Simulation summary

crystal, space group, case, method, remark, result
ordered Mg0.5Cd0.5SnO3, R3, "neutral Cd_{Mg}, 40-atom cell", HSEsol, -, calculated widest gap near the Fermi level 3.236 eV; calculated gap between filled and empty levels 3.236 eV
AlSc2N3, I4/mmm, "(001) surface, 6.5 Å film", GGA-PBEsol, doubtful: it includes the strain energy of another functional's geometry, surface energy 1.20 J/m2
Ti6Ir7Al16, Fm-3m, "neutral Ti_{Al} (13-fold site), 29-atom cell, from the pure elements", LDA, doubtful: it includes the strain energy of another functional's geometry, formation energy -0.21 eV
Cs2SiAs2, Ibam, "neutral Cs vacancy, 30-atom cell", GGA-PBEsol, -, mean outward shift of the defect site's first shell of neighbours -0.057 Å; largest shift of a host atom 0.315 Å
cubic PdSe2, -, "As_{Se}, 1 in 16", PET-OMAD-S (machine-learned potential), -, substitution energy -0.18 eV
PbSn2O3, P21/m, "(010) surface plane, 3.9 Å film", HSE06@PBE, -, calculated smallest direct gap 2.344 eV
In2GaAs3, I-4m2, "(100) surface plane, 8.4 Å film", GGA-PBEsol, -, calculated smallest direct gap 0.820 eV
face-centered cubic Zn, -, "Bi_{Zn}, 1 in 27", GGA-PBEsol, -, lattice constant a 3.915 Å; mean distance from the doped site to its 12 nearest neighbours 2.883 Å; change in volume per atom 5.966 %
SnPbSi2Ge4, Fmm2, -, LAK, -, density of states within about 0.4 eV of the Fermi level 0.025 states/eV per atom
2H-AgCoO2, -, "(11-20) surface plane, 4.3 Å film", r²SCAN, doubtful: it includes the strain energy of another functional's geometry, surface energy 1.76 J/m2
Mg2SnZn3S3Se3, P31m, "(10-10) surface, 12.1 Å film", r²SCAN, doubtful: it includes the strain energy of another functional's geometry, surface energy 0.31 J/m2
Sc2O3, R-3c, "(0001) surface plane, 9.4 Å film", MACE-MPA-0+D3(BJ) (machine-learned potential), -, surface energy 1.73 J/m2
NbWO4, Cmmm, "(010) surface, 14.1 Å film", PET-MAD-S 1.6 (machine-learned potential), -, surface energy 1.39 J/m2
In3Al2GaSe6, -, 2D form, PBE+rVV10L, doubtful: it includes the strain energy of another functional's geometry, formation energy -0.52 eV/atom
Ta2W2GeSi7, Cm, -, rSCAN, -, density of states within about 0.4 eV of the Fermi level 0.223 states/eV per atom
ordered ZnIn0.5Al1.5O4, P1, "F_{O} (site 1 of 8), 1 in 16", GGA-PBEsol, -, lattice constant a 3.184 Å; lattice constant b 5.543 Å; lattice constant c 8.727 Å; mean distance from the doped site to its 4 nearest neighbours 2.236 Å; change in volume per atom 2.271 %